Simulation summary

Task: estimate the r²SCAN result for monoclinic Ca19CrS20 (P2_1).
Answer: formation enthalpy -2.36 eV per atom